Simulation summary

Ti2NbCu3 (space group P3m1) by LDA → theoretical density 7.654 g/cm³, ⟨dNN⟩ 2.607 Å, a-axis lattice constant 2.670 Å, unit-cell edge length c 13.33 Å, avg. NN distance at the Nb site (12 neighbors) 2.765 Å
intermetallic AgCuAl4 (space group P4/mmm), at a pressure of 2.5 GPa by PBEsol → atomic volume 16.9 Å³ per atom
intermetallic AgCu3Ni2Sn2 (space group Amm2), +1.5% biaxial strain parallel to (010) by r2SCAN → density of states within about 0.2 eV of the Fermi energy 0.438 states/eV per atom
intermetallic TiTaW2 (space group Pmmm) by LDA → ΔEf -0.04 eV/atom
w-BN (space group P63mc), +2% uniaxial strain along [0001] by PBE+D3(BJ) → static k value 7.0 [experiment: unstrained BN (cubic): static permittivity 7.1 (polycrystal, 298 K, hot-pressed compact of crystallites, infrared reflectivity oscillator analysis)]
V2TaNbO8 (space group Immm), +1.6% uniaxial strain along [001] by revPBE → calculated energy gap 0.00 eV
NbMo3S8 (niobium molybdenum sulfide) (space group Pmm2), +2.4% biaxial strain parallel to (010) by PBE+D3(BJ) → atomic volume 18.2 Å³ per atom
wurtzite AlN (space group P63mc), at 5 GPa by GW (G0W0@PBE) → calculated energy gap 6.01 eV [experiment: AlN (wurtzite, P63mc) at ambient pressure: band gap 6.0 eV (300 K)]
VTi2CN2 (space group Imm2) by PET-OMAD-S (machine-learned potential) → softest optical mode frequency at q = 0 (negative if unstable) 209.6 cm⁻¹
TiN (titanium nitride) by WC → density of states within about 0.2 eV of the Fermi energy 0.404 states/eV per atom, mean magnitude of the group velocity on the Fermi surface 7.316 10⁵ m/s, G_VRH 200.1 GPa, E_Hill 491.2 GPa, elastic constant C11 638.8 GPa, elastic constant C12 130.6 GPa [experiment: shear modulus 210 GPa (polycrystal, 298 K), Young's modulus 350 GPa, C11 625 GPa (cubic), C12 165 GPa (cubic)]
breithauptite (NiSb) (space group P63/mmc), -1% uniaxial strain along [0001] by r2SCAN → density of states within about 0.2 eV of the Fermi energy 0.465 states/eV per atom, mean magnitude of the group velocity on the Fermi surface 6.457 10⁵ m/s, strain energy per atom 0.977 meV atom⁻¹, uniaxial tensile stress (negative in compression) -1.496 GPa
FeLiSO4 (space group Cmcm) by PBE+U → largest local magnetic moment (spin contribution) 2.920 μB